We ran PBE0-D3(BJ) on the gas-phase reaction Se(OH)2 → Se(OH) + OH and found that its d_reactant(Se-O), leaving ligand is 1.783 Å, its summed Wiberg-Mayer bond order to the departing ligand is 0.90, its relaxed force constant of the breaking bond is 369 N/m, its Σq_Bader over the atoms of the leaving ligand, reactant state is -0.49 e and its electronic dissociation energy to unrelaxed fragments is 294 kJ/mol.

When the gas-phase reaction SeCl(OtBu) → SeCl + OtBu is calculated with PBE0-D3(BJ), the d_reactant(Se-O), leaving ligand is 1.760 Å, the summed Wiberg-Mayer bond order to the departing ligand is 0.94, the relaxed force constant of the breaking bond is 372 N/m, the Σq_Bader over the atoms of the leaving ligand, reactant state is -0.44 e and the electronic dissociation energy to unrelaxed fragments is 256 kJ/mol.

We ran PBE0-D3(BJ) on the gas-phase reaction SeCl(OMe) → SeCl + OMe and found that its d_reactant(Se-O), leaving ligand is 1.763 Å, its summed Wiberg-Mayer bond order to the departing ligand is 0.93, its relaxed force constant of the breaking bond is 376 N/m, its Σq_Bader over the atoms of the leaving ligand, reactant state is -0.45 e and its electronic dissociation energy to unrelaxed fragments is 248 kJ/mol.

We ran PBE0-D3(BJ) on the gas-phase reaction SeCl(OiPr) → SeCl + OiPr and found that its d_reactant(Se-O), leaving ligand is 1.760 Å, its summed Wiberg-Mayer bond order to the departing ligand is 0.94, its relaxed force constant of the breaking bond is 378 N/m, its Σq_Bader over the atoms of the leaving ligand, reactant state is -0.44 e and its electronic dissociation energy to unrelaxed fragments is 257 kJ/mol.